1. Bi2Pd3S2 (space group I2_13), r2SCAN-relaxed structure: PBEsol product of bulk resistivity and electron mean free path, ρ₀λ, for constant mean free path 29.5 ×10⁻¹⁶ Ω m²
2. structurally rearranged, initially clean (001) face of monoclinic HfO2 with 0.9 oxygen atoms per square nanometer each replaced by 2 F, 1.05 nm^2 surface supercell: HSE06//r2SCAN+rVV10 (remark: a rebuilt layer, which a real surface needn't reach) vacuum-referenced VBM of the slab's upper half -8.60 eV, vacuum-referenced CBM projected on the upper half of the slab -2.67 eV